Simulation summary

Q: What does r2SCAN+rVV10 give for a lone Co adatom on the Pt-alloyed Ru(0001) surface, with Pt in 25% of top-layer sites (remark: the added element's arrangement is assumed)?
A: The d(ad–Ru), shortest, most stable site is 2.42 angstrom, the adatom z coordinate at its ground-state site, with the clean surface's topmost atom at z = 0 is 1.66 angstrom, the net Bader charge at the lowest-energy adsorption site is 0.27 e and the absolute Hirshfeld spin moment of the adatom at its most stable site is 2.18 μB.

Task: estimate the rev-vdW-DF2 result for a single Zr adatom on bare RuAl(110).
Answer: d(ad–Ru), shortest, most stable site 2.40 angstrom, adatom z coordinate at its ground-state site, with the clean surface's topmost atom at z = 0 1.88 angstrom, net Bader charge at the lowest-energy adsorption site 0.90 e and absolute Hirshfeld spin moment of the adatom at its most stable site 0.00 μB